First-principles data

The reaction Si (adatom) + Sb (top layer) → Si (top layer) + Sb (adatom) (incorporation of an adatom) on clean Si(001)-2×1, with its top layer of Sb (2.36 nm² cell) was studied in r2SCAN+rVV10 (remark: includes a rearrangement of the surface; its electronic state is in doubt), where its mean length of the Si atom's bonds to the host (in the top layer) equals 2.49 Å.
A neutral Si atom on Ga's site in H-terminated GaN(000-1) (three-quarters of the surface atoms H-terminated, A = 1.05 nm² per cell) was studied in r2SCAN+rVV10 (remark: the polar slab has an unscreened field), where its mean length of the Si atom's bonds to the host (in the fourth atomic layer) equals 1.78 Å and its mean length of the Si atom's bonds to the host (in the sixth atomic layer) equals 1.78 Å.
A neutral Si atom on Ge's site in clean Ge(111) 2×2 surface with Ge adatoms (surface supercell of 1.66 nm²) was studied in r2SCAN+rVV10, where its mean length of the Si atom's bonds to the host (in an adatom's place) equals 2.52 Å, its mean length of the Si atom's bonds to the host (in the top atomic layer (a site that bears an adatom)) equals 2.48 Å, its mean length of the Si atom's bonds to the host (in the top atomic layer (a threefold site)) equals 2.42 Å, its mean length of the Si atom's bonds to the host (in the second atomic layer) equals 2.44 Å, its mean length of the Si atom's bonds to the host (in the third atomic layer) equals 2.38 Å and its mean length of the Si atom's bonds to the host (in the sixth atomic layer) equals 2.40 Å.
Within r2SCAN+rVV10, a neutral Si atom on Ga's site in clean GaAs(001)-c(4×4)β surface (surface supercell of 1.28 nm²) is found to have a mean length of the Si atom's bonds to the host (in the third atomic layer) of 2.38 Å, a mean length of the Si atom's bonds to the host (in the fifth atomic layer) of 2.39 Å, a mean length of the Si atom's bonds to the host (in the seventh atomic layer) of 2.38 Å and a mean length of the Si atom's bonds to the host (in the ninth atomic layer) of 2.39 Å.
A neutral Si atom on Ga's site in H-passivated GaP(001) with a 2×2 reconstruction (1 H atom per dimer, A_cell = 1.18 nm²) was studied in r2SCAN+rVV10, where its mean length of the Si atom's bonds to the host (in the second atomic layer) equals 2.35 Å, its mean length of the Si atom's bonds to the host (in the fourth atomic layer) equals 2.25 Å, its mean length of the Si atom's bonds to the host (in the sixth atomic layer) equals 2.28 Å, its mean length of the Si atom's bonds to the host (in the eighth atomic layer) equals 2.27 Å and its mean length of the Si atom's bonds to the host (in the tenth atomic layer) equals 2.28 Å.
A neutral Si atom on Al's site in bare AlN(11-20) (simulation cell of area 1.07 nm²) was studied in r2SCAN+rVV10 (remark: the reference has a trapped carrier, so it depends on that one's depth), where its mean length of the Si atom's bonds to the host (in the top atomic layer) equals 1.77 Å, its mean length of the Si atom's bonds to the host (in the second atomic layer) equals 1.77 Å, its mean length of the Si atom's bonds to the host (in the third atomic layer) equals 1.78 Å and its mean length of the Si atom's bonds to the host (in the fifth atomic layer) equals 1.78 Å.